Computed values

* BeB2O4 (I-4): DFT-r2SCAN bulk modulus B 227 GPa
* BaH2 (Fm-3m): DFT-r2SCAN total magnetic moment per atom 0.0 μ_B/atom